{"formula": "AgCu2Pt9", "sg": "P4/mmm, no. 123", "case": "Pb dopant on an Ag site (Pb_Ag), 1 of 4 replaced", "xc": "r²SCAN", "density of states within about 0.4 eV of the Fermi energy [states/eV per atom]": 0.804}
{"formula": "Fe3NiPt2", "sg": "P4/mmm, no. 123", "case": "(1 0 1) face, slab thickness = 10.3 Å", "xc": "HISS", "WF [eV]": 4.27}
{"formula": "CoCrO4", "sg": "Cmcm", "xc": "HSE12s", "calculated VBM–CBM gap [eV]": 3.18}
{"formula": "MoS2SeTeW", "sg": "P3m1, no. 156", "xc": "r²SCAN+rVV10", "lattice constant a [Å]": 3.285, "lattice parameter c [Å]": 26.23}
{"formula": "Al5Fe2Ti", "sg": "I4/mmm, no. 139", "case": "Ga dopant on an Al site (Ga_Al) (13-fold site), 1 of 20 replaced", "xc": "r²SCAN", "lattice constant a [Å]": 3.847, "lattice parameter c [Å]": 15.23, "mean distance between the dopant and its 13 nearest neighbours [Å]": 2.778, "volume change per atom [%]": -0.091}
{"formula": "Ag2F6GaPd", "sg": "P-1, no. 2", "case": "(1 1 0) face, slab thickness = 6.5 Å", "xc": "GGA-PBEsol", "surface energy per unit area [J m-2]": 0.48}
{"formula": "Ag2GeTe3", "sg": "Cmc21, no. 36", "case": "(0 1 0) face, slab thickness = 3.8 Å", "xc": "GGA-PBEsol", "surface energy per unit area [J m-2]": 0.24}
{"formula": "Al4CuRh3", "sg": "Pmmm, no. 47", "case": "neutral Al vacancy (V_Al) (next to 4 Cu and 4 Rh), 32-atom supercell", "xc": "r²SCAN+D3(BJ)-ATM", "density of states within about 0.4 eV of the Fermi energy [states/eV per atom]": 0.377}